Computed values

With r2SCAN+rVV10, we obtain for AuTlBr4 (C2/m, No. 12) an enthalpy of formation of -0.67 eV per atom.
Calculations on HfRhPtAl (I-4m2) with vdW-DF3-opt1 yield an enthalpy of formation of -1.03 eV per atom.
With DFT (LDA), we obtain for ZnSc2O (R3m, No. 160) (remark: doubtful: it includes the strain energy of another functional's geometry) an enthalpy of formation of -1.75 eV per atom.
Calculations on TaNb2 (Fd-3m, No. 227) with DFT (LDA) yield an enthalpy of formation of 0.14 eV per atom.
With PET-OMat-S (machine-learned potential), we obtain for W2Co3Al (Cmmm, No. 65) an enthalpy of formation of -0.11 eV per atom.
Calculations on LaNi4Ge (Cmmm, No. 65) with DFT-r2SCAN yield an enthalpy of formation of -0.42 eV per atom.
With DFT (LDA), we obtain for Cd2ZnSTe2 (Imm2, No. 44) an enthalpy of formation of -0.44 eV per atom.
With r2SCAN+SOC, we obtain for MgTiPtZn (F-43m, No. 216) an enthalpy of formation of -0.63 eV per atom.
Calculations on Cd2Zn2SSe3 (Amm2, No. 38) with r2SCAN+SOC yield an enthalpy of formation of -0.81 eV per atom.
Calculations on GaAlPSb (Pmm2) with PET-MAD-S 1.6 (machine-learned potential) yield an enthalpy of formation of -0.36 eV per atom.
With rSCAN, we obtain for Mg3Al (Pm-3m) an enthalpy of formation of 0.01 eV per atom.
With RPA@r2SCAN, we obtain for LaFeSi3 (I4mm) an enthalpy of formation of -0.49 eV per atom.
With r2SCAN+SOC, we obtain for ordered LuTe0.5S0.5 (R3m, No. 160) (remark: doubtful: it includes the strain energy of another functional's geometry) an enthalpy of formation of -1.73 eV per atom.
With DFT-r2SCAN, we obtain for Ca2Al2S2Se3 (P-3m1, No. 164) (remark: doubtful: it includes the strain energy of another functional's geometry) an enthalpy of formation of -1.65 eV per atom.
Calculations on SnPtS2TeSe (C2/m, No. 12) with rev-vdW-DF2 (remark: doubtful: it includes the strain energy of another functional's geometry) yield an enthalpy of formation of -0.41 eV per atom.
Calculations on MoPtTe4 (P-3m1, No. 164) with r2SCAN+rVV10 yield an enthalpy of formation of -0.25 eV per atom.
Calculations on MgYNO (Pmc2_1, No. 26) with DFT (LDA) (remark: doubtful: it includes the strain energy of another functional's geometry) yield an enthalpy of formation of -2.37 eV per atom.
Calculations on HfMo3Ga2C2 (P3m1, No. 156) with DFT (LDA) yield an enthalpy of formation of -0.37 eV per atom.
Calculations on Ca2CoNi2 (C2/m, No. 12) with PET-OMat-S (machine-learned potential) (remark: not the ground state) yield an enthalpy of formation of -0.05 eV per atom.
Calculations on MgLuNS (P4/mmm, No. 123) with DFT-r2SCAN yield an enthalpy of formation of -1.60 eV per atom.
Calculations on MgCdGe2P4 (I-4, No. 82) with DFT (LDA) yield an enthalpy of formation of -0.20 eV per atom.
Calculations on ordered AuBr1.5Cl0.5 (Pm, No. 6) with MACE-MPA-0 (machine-learned potential) (remark: doubtful: it includes the strain energy of another functional's geometry) yield an enthalpy of formation of -0.27 eV per atom.
Calculations on Sr2CuPdAl6 (Amm2, No. 38) with AM05 yield an enthalpy of formation of -0.36 eV per atom.
Calculations on Sc2GeS (P6_3/mmc, No. 194) with DFT (LDA) yield an enthalpy of formation of -1.49 eV per atom.